Calculated properties

* α-cristobalite SiO2(101) with 4.9 single silanols per nm², band of the C-H stretch of CH2 bonded to C and N (the 3rd highest in wavenumber of 3 such; 2 modes per cell) at the reacting site after the step O-H* + SiMe3(NC4H8) → O-SiMe2(NC4H8)* + CH4, 1.6 nm² cell: r2SCAN+rVV10 (remark: not checked against measurements; the product may have lower forms) IR band intensity per simulation cell (electric field along the surface normal) 37 km/mol
* H-terminated Si(110) (apart from the reaction site), band of the umbrella of GeH3 bonded to Ge (one mode per cell) at the reacting site after the step Ge2H6(g) → Ge2H5* + H* (at two bonded surface atoms (bare Si and bare Si)), computational cell 1.3 nm² in area: rev-vdW-DF2 (remark: not checked against measurements; the product may have lower forms) IR band intensity per simulation cell (electric field along the surface normal) 48 km/mol